Calculated properties

AgIn<sub>4</sub>Zr<sub>5</sub>(110) surface in #123, 8.8-Å-thick slab; r2SCAN+rVV10; density of states within about 0.2 eV of the Fermi energy: 1.023 states/eV per atom
InPtRh<sub>2</sub> in #139; r²SCAN; density of states within about 0.2 eV of the Fermi energy: 1.269 states/eV per atom; Fermi velocity averaged over the Fermi surface: 2.189 10⁵ m/s
HfIn<sub>2</sub> in #65; rMS-RPBEl; density of states within about 0.2 eV of the Fermi energy: 0.363 states/eV per atom
NV<sub>2</sub>Zn(10-10) surface in #194, 9.9-Å-thick slab; r2SCAN+rVV10; density of states within about 0.2 eV of the Fermi energy: 0.563 states/eV per atom
Pd<sub>5</sub>Se(100) surface in #12, 7.7-Å-thick slab; r²SCAN; density of states within about 0.2 eV of the Fermi energy: 0.865 states/eV per atom
BaPt2Zn2 in I4/mmm, (100) surface, 8.6 Å film; r2SCAN+SOC; density of states within about 0.2 eV of the Fermi energy: 0.447 states/eV per atom
CoNi4Al5 in C2/m, (110) surface, 7.6 Å film; r²SCAN; density of states within about 0.2 eV of the Fermi energy: 0.472 states/eV per atom
Mo<sub>2</sub>Nb<sub>3</sub>W<sub>3</sub>(010) surface in #71, 9.0-Å-thick slab; r²SCAN; density of states within about 0.2 eV of the Fermi energy: 0.657 states/eV per atom
Ag<sub>6</sub>Au<sub>5</sub>Zn(001) surface in #71, 18.1-Å-thick slab; r2SCAN+D4 (remark: doubtful); density of states within about 0.2 eV of the Fermi energy: 0.285 states/eV per atom
C<sub>3</sub>CrMoW(11-20) surface in #156, 5.7-Å-thick slab; r2SCAN+rVV10; density of states within about 0.2 eV of the Fermi energy: 0.550 states/eV per atom
Co<sub>4</sub>Ga<sub>3</sub>Ge(110) surface in #123, 8.0-Å-thick slab; PBEsol; density of states within about 0.2 eV of the Fermi energy: 0.595 states/eV per atom; DOS spin polarization near E<sub>F</sub>: 1.53 %; maximum atom-resolved spin moment: 0.249 μ_B
As<sub>2</sub>CrMo(110) surface in #26, 11.6-Å-thick slab; PBEsol; density of states within about 0.2 eV of the Fermi energy: 0.775 states/eV per atom; DOS spin polarization near E<sub>F</sub>: 10.15 %; maximum atom-resolved spin moment: 1.729 μ_B